Computed values

- Si: the Si(001) surface with 1 Cl, 1 Ge and 3 H added, structure 4f4ab0: PBEsol E − E_initial -0.65 eV